Simulation summary

Compound	System	Functional	Remark	Result
methylated amorphous SiO₂ with 2.8 × 10¹⁴ Si-CH₃/cm² and 1.4 × 10¹⁴ OH/cm² (SiOCH model)	reaction [C5H15N2Si]* + Ru(tmm)(CO)3 → [C5H15N2Si]Ru(tmm)(CO)2* + CO (Ru(tmm)(CO)3 = tricarbonyl(trimethylenemethane)ruthenium) at a full inhibitor layer of tris(dimethylamino)(methyl)silane (bound by SiMe(NMe2)3 + H* → SiC5H15N2* + C2H7N; 0.7 per nm²), cell footprint 1.45 nm²	HSE06-D3(BJ)//r2SCAN+rVV10	not checked against measurements; one patch of a glass that a learned potential made; the slab may have a lower form	adsorbed-product state energy with respect to the isolated reactants 0.53 eV; reaction energy from the separated reactants to the separated products 0.79 eV
the reaction RhHCl2* + H* → RhCl2* + H2* on Rh(111)	-	RPBE//rev-vdW-DF2	this method puts whole depositions too far uphill	ΔE_rxn (species adsorbed separately) 0.42 eV
clean Cu(100)	etch step CCl4(g) → CCl3 (on 4 Cu) + Cl (on 4 Cu), where the CCl3 is held only through its Cl, with no bond from its C to the surface (CCl4 breaking its C-Cl bond), simulation cell with a 1.01 nm² cross-section parallel to the surface	RPBE//r2SCAN+rVV10	not checked against measurements; a far lower form of the product probably exists	ΔE from the separated reactants to the product -0.19 eV
Cl-terminated Si(100)-(2×1) (one Cl per dimer atom)	etch step (*Si)2(*SiCl)Si• + ClF3(g) → (*Si)2(*SiCl)SiF + ClF2(g) (the dangling bond taking F from ClF3), computational cell spanning 1.18 nm² in the surface plane	r2SCAN+rVV10	not checked against measurements; a structure isn't fully relaxed; other bonds change too	reaction energy from separated reactants to separated products -3.68 eV; E_des of the gaseous product 2.42 eV
reaction of adsorbed CH with adsorbed O to form adsorbed OH and adsorbed C on Ru(0001)	-	RPBE//rev-vdW-DF2	not checked against measurements	ΔE_rxn (species adsorbed separately) 0.79 eV
surface reaction MoO₂Cl_ads → MoOCl_ads + O_ads on single-crystal Mo(321)	-	optB88-vdW//rev-vdW-DF2	this method puts whole depositions too far uphill	ΔE_rxn (species adsorbed separately) -0.38 eV
hydroxylated (0001) surface of hexagonal La₂O₃ with 10.0 OH groups per nm²	reaction aniline → NHPh* + H* (by N-H scission), cell footprint 1.20 nm²	optB88-vdW//r2SCAN+rVV10	not checked against measurements; the product is barely a minimum; the slab has a lower form; the surface has many forms, and lower ones may exist	adsorbed-product state energy with respect to the isolated reactants -0.71 eV
clean AlN (10-10)	reaction In (adatom) + Al (top layer) → In (top layer) + Al (adatom) (an adatom's exchange into the top layer), cell cross-section 1.23 nm² parallel to the surface	HSE06-D3(BJ)//r2SCAN+rVV10	not checked against measurements	reaction energy, E(products) − E(reactants) 2.28 eV
the reaction CH3CNCH2* → CH3CNCH* + H* on Ni-terminated δ-Ni2Si(100) (axes b < a < c)	-	rev-vdW-DF2	not checked against measurements	ΔE_rxn (species adsorbed separately) 0.44 eV
surface decomposition of TiF₂* to TiF* + F* on the Al termination of Al₃Ti(110)	-	optB88-vdW//rev-vdW-DF2	this method puts whole depositions too far uphill	ΔE_rxn (species adsorbed separately) 0.72 eV
the reaction SiFI* → SiF* + I* on Si-terminated tetragonal MoSi2(112)	-	RPBE//rev-vdW-DF2	not checked against measurements; the surface itself rearranges	ΔE_rxn (species adsorbed separately) -0.32 eV
the reaction AlH(CH3CH(CH3)O)* → AlH* + CH3CH(CH3)O* on Al-terminated γ-TiAl(110)	-	RPBE//rev-vdW-DF2	this method puts whole depositions too far uphill	ΔE_rxn (species adsorbed separately) 0.27 eV
amorphous Al2O3	reaction Al-O + H2S → Al-SH + H-O of one molecule with one Al-O bond, at one 1.77 Å bond picked for a low transition state, with the attacked Al bonded to 4 O, and the leaving O to 3 Al at angles of 91° and 138° to the bond	rev-vdW-DF2 on r2SCAN+rVV10 geometries	the same calculation in r2SCAN+rVV10 missed its lab check on reaction energies; a learned potential made the glass; other bonds change too; the search is unsure in glasses with a metal; the attacked bond doesn't fully break	net reaction energy E_rxn (reference: molecule in vacuum and empty glass matrix, negative values favorable) 0.61 eV
otherwise H-covered 3C-SiC(001)-2×1	reaction C2H2(g) → C2H2* (addition to dangling bonds; one C atom bonds to each site) at the two atoms of one dimer (bare Si and bare Si), cell cross-section 1.52 nm² parallel to the surface	r2SCAN+rVV10	not checked against measurements	ΔE_rxn from the separated reactants to the product -3.63 eV
the reaction N(CH3)2* + HI* → HN(CH3)2* + I* on W(110)	-	optB88-vdW//rev-vdW-DF2	not checked against measurements	ΔE_rxn (species adsorbed separately) -1.69 eV
Al(C₂H₅)(ads) → Al(ads) + C₂H₅(ads) on CoAl(110) with mixed Al/Co termination	-	rev-vdW-DF2	this method puts whole depositions too far uphill	ΔE_rxn (species adsorbed separately) 0.57 eV